Calculated properties

Task: estimate the r2SCAN+rVV10 result for a freestanding HfO₂ membrane with (-101) faces and 5 cation layers, derived from the monoclinic P21/c polymorph (bare) (remark: not checked against measurements; the k-mesh can miss a band edge).
Answer: ionisation energy (mean of both faces) 6.86 eV, electron affinity (mean of both faces) 2.38 eV and computed band gap (counting any surface states) 4.48 eV